Calculated properties

Task: estimate the r2SCAN result for Ba7Ti2Nb4O21 (R-3m).
Answer: cell volume per atom 14 Å³ per atom